DFT results

added carbon atom in amorphous TaN, one supercell, lowest-energy site, neighbors Ta 2.10, Ta 2.10, Ta 2.11, Ta 2.28, Ta 2.34, Ta 2.39 Å, no zero-point energy
functional: r²SCAN
remark: not checked against measurements; the glass itself settled at a site, which makes this unsure; a most stable site has a host atom moved to another place, and a lower one may have been missed; a learned potential made the glass
solution energy at the most stable site per atom, relative to diamond: -1.25 eV

added helium atom in amorphous Ta<sub>4</sub>N<sub>5</sub>, no ZPVE, mean of per-cell values
functional: PBEsol on rescaled r2SCAN geometries
remark: not checked against measurements; a cell of the glass isn't fully settled; a learned potential made the glass
minimum solution energy per He atom, referenced to gaseous He: 0.68 eV

added oxygen atom in amorphous W<sub>2</sub>N, single-cell value, strongest binding site, W neighbor distances 2.03/2.03/2.10/2.35 Å, w/o ZPE
functional: RPBE on rescaled r2SCAN geometries
remark: not checked against measurements; a cell of the glass isn't fully settled; a most stable site has a host atom moved to another place, and a lower one may have been missed; a learned potential made the glass
solution energy E<sub>sol</sub> at the lowest-energy site (per atom, referenced to triplet O<sub>2</sub> gas): -2.39 eV

added boron atom in amorphous Ta<sub>2</sub>N, in one cell, at the most stable site, with nearby atoms Ta 2.30, Ta 2.33, Ta 2.40, Ta 2.42, Ta 2.43, Ta 2.44, Ta 2.56, Ta 2.62 Å away, without zero-point energy
functional: r²SCAN
remark: not checked against measurements; a site's energy may be too low, if the glass itself settled; a most stable site has a host atom moved to another place, and a lower one may have been missed; a learned potential made the glass
solution energy per solute atom at the energetically preferred site, with respect to α-rhombohedral boron: -1.96 eV

added sulfur atom in amorphous Ta<sub>4</sub>N<sub>5</sub>, in one cell, at the most stable site, with nearby atoms Ta 2.44, Ta 2.51, Ta 2.59, Ta 2.69, N 2.78, Ta 3.07 Å away, without zero-point energy
functional: r²SCAN
remark: not checked against measurements; a site's energy may be too low, if the glass itself settled; a most stable site has a host atom moved to another place, and a lower one may have been missed; a learned potential made the glass
solution energy E<sub>sol</sub> at the lowest-energy site (per atom, referenced to triplet S<sub>2</sub> gas): -2.09 eV

an extra H atom in amorphous Ru37Ta37N26, in one cell, at the most stable site, with nearby atoms Ru 1.74, Ru 1.75, Ta 2.17 Å away, without zero-point energy
functional: RPBE on rescaled r2SCAN geometries
remark: not checked against measurements; a learned potential made the glass
absorption energy per atom at the most stable site relative to H<sub>2</sub> gas: -0.01 eV

an extra C atom in amorphous W4N, in one cell, at the most stable site, with nearby atoms W 2.09, W 2.17, W 2.18, W 2.28, W 2.33, W 2.37, W 2.43 Å away, without zero-point energy
functional: r²SCAN
remark: not checked against measurements; a cell of the glass isn't fully settled; a learned potential made the glass
solution energy at the most stable site per atom, relative to diamond: -0.75 eV

added carbon atom in amorphous Ti<sub>47</sub>N<sub>33</sub>O<sub>20</sub>, no ZPVE, mean of per-cell values
functional: RPBE on rescaled r2SCAN geometries
remark: not checked against measurements; a site's energy may be too low, if the glass itself settled; a most stable site has a host atom moved to another place, and a lower one may have been missed; a learned potential made the glass
solution energy at the most stable site per atom, relative to diamond: -0.83 eV

added boron atom in amorphous W<sub>2</sub>N, in one cell, at the most stable site, with nearby atoms W 2.14, W 2.19, W 2.20, W 2.29, W 2.29, W 2.37, W 2.49 Å away, without zero-point energy
functional: r²SCAN
remark: not checked against measurements; the glass itself settled at a site, which makes this unsure; a most stable site has a host atom moved to another place, and a lower one may have been missed; a learned potential made the glass
solution energy per solute atom at the energetically preferred site, with respect to α-rhombohedral boron: -1.40 eV

an extra C atom in amorphous Ir45Ta55, in one cell, at the most stable site, with nearby atoms Ta 2.16, Ta 2.17, Ta 2.17, Ta 2.18, Ta 2.21, Ta 2.22 Å away, without zero-point energy
functional: RPBE on rescaled r2SCAN geometries
remark: not checked against measurements; a learned potential made the glass
solution energy at the most stable site per atom, relative to diamond: -1.69 eV

added chlorine atom in amorphous W<sub>2</sub>C, one supercell, lowest-energy site, neighbors W 2.38, W 2.44, W 2.47, W 2.82, W 3.04, W 3.04 Å, no zero-point energy
functional: PBEsol on rescaled r2SCAN geometries
remark: not checked against measurements; a most stable site has a host atom moved to another place, and a lower one may have been missed; a learned potential made the glass
absorption energy per atom at the most stable site relative to Cl<sub>2</sub> gas: 1.56 eV

an extra Ar atom in amorphous Ta4N5, in one cell, at the most stable site, with nearby atoms Ta 2.57, N 2.67, N 2.90, N 2.92, N 2.93, Ta 2.94, Ta 3.15, Ta 3.21, Ta 3.23 Å away, without zero-point energy
functional: r²SCAN
remark: not checked against measurements; a most stable site has a host atom moved to another place, and a lower one may have been missed; a learned potential made the glass
minimum solution energy per Ar atom, referenced to gaseous Ar: 2.45 eV

added nitrogen atom in amorphous Ta<sub>75</sub>Si<sub>25</sub>, one supercell, lowest-energy site, neighbors Ta 2.12, Ta 2.13, Ta 2.16, Ta 2.17, Ta 2.25, Ta 2.38 Å, no zero-point energy
functional: RPBE on rescaled r2SCAN geometries
remark: not checked against measurements; the glass itself settled at a site, which makes this unsure; a most stable site has a host atom moved to another place, and a lower one may have been missed; a learned potential made the glass
absorption energy per atom at the most stable site relative to N<sub>2</sub> gas: -2.51 eV

added nitrogen atom in amorphous Ti<sub>37</sub>Al<sub>27</sub>C<sub>36</sub>, in one cell, at the most stable site, with nearby atoms Al 2.06, Ti 2.06, Ti 2.09, Ti 2.09, Ti 2.10, Ti 2.14 Å away, without zero-point energy
functional: PBEsol on rescaled r2SCAN geometries
remark: not checked against measurements; a most stable site has a host atom moved to another place, and a lower one may have been missed; a learned potential made the glass
absorption energy per atom at the most stable site relative to N<sub>2</sub> gas: -2.28 eV

an extra He atom in amorphous Ti37Al27C36, in one cell, at the most stable site, with nearby atoms Ti 1.87, Al 2.41, Al 2.48 Å away, without zero-point energy
functional: r²SCAN
remark: not checked against measurements; a learned potential made the glass
minimum solution energy per He atom, referenced to gaseous He: 1.58 eV

added chlorine atom in amorphous W<sub>4</sub>N, no ZPVE, mean of per-cell values
functional: r²SCAN
remark: not checked against measurements; a most stable site has a host atom moved to another place, and a lower one may have been missed; a learned potential made the glass
absorption energy per atom at the most stable site relative to Cl<sub>2</sub> gas: 0.76 eV

added nitrogen atom in amorphous Ta<sub>50</sub>C<sub>25</sub>N<sub>25</sub>, one cell, lowest-energy site, 5 × Ta at 2.10, 2.14, 2.15, 2.19, 2.25 Å, zero-point energy not included
functional: PBEsol on rescaled r2SCAN geometries
remark: not checked against measurements; a learned potential made the glass
absorption energy per atom at the most stable site relative to N<sub>2</sub> gas: -2.00 eV

added carbon atom in amorphous W<sub>64</sub>B<sub>20</sub>N<sub>16</sub>, one cell, lowest-energy site, 5 × W at 2.06, 2.08, 2.12, 2.25, 2.26 Å, zero-point energy not included
functional: PBEsol on rescaled r2SCAN geometries
remark: not checked against measurements; a site's energy may be too low, if the glass itself settled; a most stable site has a host atom moved to another place, and a lower one may have been missed; a learned potential made the glass
solution energy at the most stable site per atom, relative to diamond: -0.72 eV

added nitrogen atom in amorphous W<sub>4</sub>N, one cell, lowest-energy site, 5 × W at 2.03, 2.04, 2.05, 2.05, 2.16 Å, zero-point energy not included
functional: RPBE on rescaled r2SCAN geometries
remark: not checked against measurements; a learned potential made the glass
absorption energy per atom at the most stable site relative to N<sub>2</sub> gas: -1.01 eV

added sulfur atom in amorphous Ti<sub>42</sub>Si<sub>8</sub>N<sub>50</sub>, in one cell, at the most stable site, with nearby atoms Si 2.19, Ti 2.31, Ti 2.56 Å away, without zero-point energy
functional: RPBE on rescaled r2SCAN geometries
remark: not checked against measurements; a cell of the glass isn't fully settled; a most stable site has a host atom moved to another place, and a lower one may have been missed; a learned potential made the glass
solution energy E<sub>sol</sub> at the lowest-energy site (per atom, referenced to triplet S<sub>2</sub> gas): -2.12 eV

added boron atom in amorphous WSi<sub>2</sub>, in one cell, at the most stable site, with nearby atoms Si 1.99, Si 2.03, Si 2.04, Si 2.14, W 2.27, W 2.29 Å away, without zero-point energy
functional: RPBE on rescaled r2SCAN geometries
remark: not checked against measurements; the glass itself settled at a site, which makes this unsure; a learned potential made the glass
solution energy per solute atom at the energetically preferred site, with respect to α-rhombohedral boron: 0.09 eV

added argon atom in amorphous WN, in one cell, at the most stable site, with nearby atoms W 2.54, N 2.64, N 2.68, N 2.69, W 3.02, W 3.19 Å away, without zero-point energy
functional: PBEsol on rescaled r2SCAN geometries
remark: not checked against measurements; a most stable site has a host atom moved to another place, and a lower one may have been missed; a learned potential made the glass
minimum solution energy per Ar atom, referenced to gaseous Ar: 2.97 eV

added oxygen atom in amorphous WN, single-cell value, strongest binding site, W neighbor distances 2.05/2.05/2.15/2.21 Å, w/o ZPE
functional: RPBE on rescaled r2SCAN geometries
remark: not checked against measurements; a learned potential made the glass
solution energy E<sub>sol</sub> at the lowest-energy site (per atom, referenced to triplet O<sub>2</sub> gas): -2.05 eV